| compound | case | method | remark | result |
|---|---|---|---|---|
| amorphous In-Zn oxide (In:Zn = 5:1) | O atom (neighbours In at 2.11 Å (which has 5 O), In at 2.16 Å (5 O), In at 2.18 Å (6 O), In at 2.49 Å (6 O); 3.35 Å from the defect) at an O vacancy with one H 2.8 Å away (charge -1; as H on metal; the missing O was bonded to 2 In and 1 Zn; the metals nearest to the vacant site are In at 1.8 Å, Zn at 1.9 Å, In at 2.5 Å, Zn at 2.7 Å and In at 3.6 Å) | LAK ΔSCF on r²SCAN geometries | not checked against measurements; a learned potential made the glass; it may ionize in a larger cell; metals trap two of the electrons, and in HSE06 such forms are almost never as stable as charge +1; without the cell's charged background, about 0.2 eV higher per unit of positive charge | O 1s chemical shift in binding energy, referenced to the average of all O sites in the defect-free film -0.20 eV |
| hydroxylated hexagonal La2O3(0001), with 10.0 OH per nm² | surface O atom (bonded to H and 2 La, and to Ti of the adsorbate; 0.1 Å above the adsorbate-free surface's top heavy atom) beside the adsorbed product of the step O-H* + Ti(NMe2)4 → O-Ti(NMe2)3* + HNMe2, coverage 0.83 per nm² | PBEsol ΔSCF on r²SCAN+rVV10 geometries | its lab check passed, but had no case like this; one of several forms of this termination; the surface is metastable, as it has a lower form; the substrate's O line converged slowly; the product may have lower forms; a little less sure, as it converged slowly | O 1s BE shift from the substrate signal 2.20 eV |
| a-InGaZnO (In:Ga:Zn = 2:3:1) | O atom (of those within 4 Å) whose 1s level changes most at an O vacancy (charge 0) | HSE06 ΔSCF on r²SCAN geometries | not checked against measurements; a learned potential made the glass; some sites may ionize in a larger cell; some sites include a lasting rearrangement of the glass | mean core-level binding-energy shift ΔE$_B$ of O 1s (3 sites bonded to 3 In and 1 Zn, zero at the O average of the defect-free film) -0.46 eV; mean core-level binding-energy shift ΔE$_B$ of O 1s (5 sites bonded to 1 In and 2 Ga, zero at the O average of the defect-free film) -0.20 eV; mean O 1s core-level binding-energy shift over the 4 sites bonded to 1 In, 1 Ga and 1 Zn (relative to the O mean in the defect-free film) -0.51 eV |
| a-InZnO (In:Zn = 1:5) | O atom (neighbours Zn at 1.95 Å (which has 4 O), Zn at 1.95 Å (4 O), Zn at 2.03 Å (5 O), Zn at 2.29 Å (4 O); 3.33 Å from the defect) at an O vacancy holding one H (charge +1; as H on metal; the missing O was bonded to 1 In and 3 Zn; nearest metals Zn at 2.1 Å, Zn at 2.2 Å, Zn at 2.4 Å, In at 2.4 Å and Zn at 3.1 Å) | r²SCAN ΔSCF | not checked against measurements; a learned potential made the glass; without the cell's charged background, about 0.2 eV higher per unit of positive charge | O 1s chemical shift in binding energy, referenced to the average of all O sites in the defect-free film 0.05 eV |
| diamond(111), with one H on each top C atom | O atom (in OH; bonded to H, and to C of the surface) of reacted atomic O (turned into OH (with H from the slab, on C)), coverage 1.14 per nm² | r²SCAN ΔSCF on r²SCAN+rVV10 geometries | not checked against measurements; other products may be lower | XPS chemical shift of O 1s vs. O bonded to 2 H in H$_2$O(g) -3.45 eV; initial-state contribution to the O 1s core-level shift relative to O bonded to 2 H in gas-phase H$_2$O -0.38 eV; core-hole screening part of the O 1s CLS relative to O coordinated to 2 H in an isolated H$_2$O molecule -3.07 eV |
| a-SiO$_2$/a-InGaZnO$_4$ stack (model 2) | O atom (bonded to 1 Zn at 2.03 Å and 2 In at 2.09 to 2.10 Å; 2.6 Å from the defect's centre; 3.1 Å into the amorphous InGaZnO4 from the interface) at a Ga vacancy with added H (charge 0; 1.3 Å into the amorphous InGaZnO4 from the interface) in a stack | HSE06 ΔSCF | atoms' shifts narrowly missed their lab check; one small model of the interface; includes a wider rearrangement of the stack; atoms move off their sites | O 1s chemical shift relative to the same atom in the absence of the defect -0.30 eV |
| a-InZnO (In:Zn = 1:2) | O atom (neighbours Zn at 1.90 Å (which has 4 O), Zn at 1.92 Å (4 O), Zn at 1.96 Å (4 O), Zn at 2.16 Å (4 O); 3.8 Å from the defect) at an O vacancy holding one H (charge -1; as H on metal; the missing O was bonded to 2 In and 2 Zn; nearest metals Zn at 1.9 Å, In at 1.9 Å, Zn at 2.4 Å, In at 2.6 Å and Zn at 3.0 Å) | HSE06 ΔSCF on r²SCAN geometries | not checked against measurements; a learned potential made the glass; it may ionize in a larger cell; metals trap two of the electrons, and in HSE06 such forms are almost never as stable as charge +1; without the cell's charged background, about 0.2 eV higher per unit of positive charge | O 1s chemical shift in binding energy, referenced to the average of all O sites in the defect-free film 0.02 eV |
| bare cubic TaN(100), distorted | O atom (in OS; bonded to S, and to Ta of the surface) of reacted SOCl2 (split into OS (on Ta) and 2 × Cl (on Ta)), coverage 0.65 per nm² | RPBE ΔSCF on r²SCAN+rVV10 geometries | not checked against measurements; the thin slab distorts; the surface is metastable, as it has a lower form; the slab is probably too thin, so it may be 0.4 eV off; other products may be lower | ΔBE(O 1s) vs. O bonded to S in SOCl$_2$(g) (adsorbate-free surface work function Φ added) -5.07 eV |
| amorphous Al2O3 on amorphous SiO2 | O atom (bonded to 2 Al at 1.68 to 1.74 Å with an angle of 125°; 2.1 Å from the defect's centre; 1.7 Å into the amorphous Al2O3 from the interface) at an O vacancy (charge +2; 0.5 Å into the amorphous Al2O3 from the interface) in a stack | r²SCAN ΔSCF on HSE06 geometries | atoms' shifts narrowly missed their lab check; one small model of the interface; includes a wider rearrangement of the stack | O 1s chemical shift relative to the same atom in the absence of the defect -1.48 eV |
| non-crystalline In$_2$O$_3$ | O atom (neighbours In at 2.11 Å (which has 6 O), In at 2.13 Å (6 O), In at 2.20 Å (5 O), In at 2.35 Å (6 O); 2.3 Å from the defect) at an O vacancy (charge +2; the missing O was bonded to 4 In; nearest metals In at 2.1 Å, In at 2.3 Å, In at 2.6 Å, In at 2.7 Å and In at 3.3 Å) | LAK ΔSCF on r²SCAN geometries | not checked against measurements; a learned potential made the glass; without the cell's charged background, about 0.2 eV higher per unit of positive charge | O 1s chemical shift in binding energy, referenced to the average of all O sites in the defect-free film 0.35 eV |
| amorphous Ga-Zn oxide (Ga:Zn = 1:5) | O atom (neighbours Ga at 1.92 Å (which has 3 O), Zn at 1.92 Å (4 O), Zn at 2.11 Å (4 O), Zn at 2.16 Å (5 O); 2.72 Å from the defect) at an O vacancy holding one H (charge -1; as H on metal; the missing O was bonded to 1 Ga and 2 Zn; nearest metals Ga at 1.5 Å, Zn at 1.5 Å, Zn at 1.9 Å, Zn at 3.1 Å and Zn at 3.2 Å) | LAK ΔSCF on r²SCAN geometries | not checked against measurements; a learned potential made the glass; it may ionize in a larger cell; metals trap two of the electrons, and in HSE06 such forms are almost never as stable as charge +1; without the cell's charged background, about 0.2 eV higher per unit of positive charge | O 1s chemical shift in binding energy, referenced to the average of all O sites in the defect-free film -0.43 eV |
| a-Hf$_{0.5}$Zr$_{0.5}$O$_2$/a-SiO$_2$ stack | O atom (bonded to 3 Zr at 2.06 to 2.13 Å; 3.1 Å from the defect's centre; 5.5 Å into the amorphous Hf0.5Zr0.5O2 from the interface) at interstitial H (charge -2; spin moment 1 μB; 4.5 Å into the amorphous Hf0.5Zr0.5O2 from the interface) in a stack | HSE06 ΔSCF | atoms' shifts narrowly missed their lab check; one small model of the interface; the mean of any spin-split line; includes a wider rearrangement of the stack | O 1s binding energy shift relative to the average inside the defect-free amorphous Hf$_{0.5}$Zr$_{0.5}$O$_2$ -0.54 eV |